DFT results

| Formula | System | Method | Remark | Result |
|---|---|---|---|---|
| bare Ru(0001) | reaction SiMe3(OMe) → C4H11OSi* + H* (by C-H scission; SiMe3(OMe) = methoxytrimethylsilane), 1.01 nm² cell, gas at 10 Pa | transition-state theory on optB88-vdW//r²SCAN+rVV10 | r2SCAN+rVV10 missed its lab check on sticking probabilities | Arrhenius activation energy of the reaction from the adsorbed state (250 °C) 0.39 eV; log10 of the rate constant of the reaction from the adsorbed state in s⁻¹ (250 °C) 8.7; log10 of the reverse rate constant in s⁻¹ (250 °C) 2.7; log10 of the reaction probability per collision (250 °C) -2.0 |
| W (110), bare | reaction Hf(OiPr)4 → Hf(OiPr)3* + OiPr* (Hf(OiPr)4 = tetraisopropoxohafnium) at a full inhibitor layer of aniline (bound by aniline → C6H6N* + ½ H2; 2.0 per nm²), less one molecule per cell,, 1.48 nm² cell, gas at 10 Pa | transition-state theory on optB88-vdW//r²SCAN+rVV10 | not checked against measurements; an unconfirmed saddle; with estimated vibrations | Arrhenius activation energy of the reaction from the adsorbed state (250 °C) 0.64 eV; log10 of the rate constant of the reaction from the adsorbed state in s⁻¹ (250 °C) 6.9; log10 of the reverse rate constant in s⁻¹ (250 °C) 12.4; log10 of the forward rate per site in s⁻¹, ignoring the reverse reaction (250 °C) 4.1 |
| a-Al2O3 with a surface OH coverage of 7.2 per nm² | reaction OH* + CF3C2H4SH → C3H4F3S* + H2O, 1.11 nm² cell, gas at 10 Pa | transition-state theory on ωB97M-V//r²SCAN+rVV10 | r2SCAN+rVV10 missed its lab check on sticking probabilities; a lower path may exist; one patch of a glass that a learned potential made; the slab has a lower form | Arrhenius activation energy of the reaction from the adsorbed state (250 °C) 0.99 eV; log10 of the rate constant of the reaction from the adsorbed state in s⁻¹ (250 °C) 2.5; log10 of the reverse rate constant in s⁻¹ (250 °C) 3.0; log10 of the reaction probability per collision (250 °C) -7.0 |
| α-cristobalite SiO2(101) with 4.9 Cl per nm² | reaction Cl* + BuSH → SBu* + HCl (BuSH = butanethiol), 1.63 nm² cell, gas at 10 Pa | transition-state theory on r²SCAN+rVV10 | this method missed its lab check on sticking probabilities | Arrhenius activation energy of the reaction from the adsorbed state (250 °C) 1.41 eV; log10 of the prefactor of the reaction from the adsorbed state in s⁻¹ (250 °C) 11.5; log10 of the rate constant of the reaction from the adsorbed state in s⁻¹ (250 °C) -2.1; log10 of the reverse rate constant in s⁻¹ (250 °C) 0.7; log10 of the reaction probability per collision (250 °C) -16.0 |
| F/NH-terminated amorphous Si3N4 (4.3 F nm⁻², 4.3 NH nm⁻²) | reaction N-H* + Hf(NMe2)4 → N-Hf(NMe2)3* + HNMe2 (Hf(NMe2)4 = tetrakis(dimethylamido)hafnium), 1.16 nm² cell, gas at 10 Pa | transition-state theory on ωB97M-V//r²SCAN+rVV10 | r2SCAN+rVV10 missed its lab check on sticking probabilities; crowded by its periodic images; its edge-sharing tetrahedra may be unusually reactive; one patch of a glass that a learned potential made; the slab has a lower form; with estimated vibrations | Arrhenius activation energy of the reaction from the adsorbed state (250 °C) 0.59 eV; log10 of the rate constant of the reaction from the adsorbed state in s⁻¹ (250 °C) 6.3; log10 of the reverse rate constant in s⁻¹ (250 °C) 1.8; log10 of the reaction probability per collision (250 °C) -2.3 |